Simulation summary

Ba3Bi2O6 (No. 139) / r²SCAN / shear modulus G 32 GPa / Young's modulus 85 GPa
SnSbSe3 (No. 164) / r²SCAN / shear modulus G 13 GPa / Young's modulus 34 GPa
Cu5HgSn2Te4Se4 (No. 3) / r²SCAN / shear modulus G 21 GPa / Young's modulus 55 GPa
Zr4AsN4Br2 (No. 166) / r2SCAN+rVV10 / shear modulus G 30 GPa / Young's modulus 80 GPa
Zr2TlC (No. 166) / r²SCAN / shear modulus G 79 GPa / Young's modulus 197 GPa
Fe3O5 (Cmcm) / r²SCAN / shear modulus G 65 GPa / Young's modulus 174 GPa
Li5Sc4TiIr4InSn5 (I-4) / r²SCAN / shear modulus G 61 GPa / Young's modulus 155 GPa
Cu5S2Cl3 (P3m1) / r²SCAN / shear modulus G 12 GPa / Young's modulus 33 GPa
ZnIn2GeN4 (No. 121) / r2SCAN+rVV10 / shear modulus G 71 GPa / Young's modulus 186 GPa
CuAl3SiAs4Se (No. 1) / r²SCAN / shear modulus G 43 GPa / Young's modulus 109 GPa
Mo3Tc2Si3 (No. 69) / r²SCAN / shear modulus G 111 GPa / Young's modulus 292 GPa
Tl2Zn3Te4 (No. 72) / r2SCAN+rVV10 / shear modulus G 10 GPa / Young's modulus 26 GPa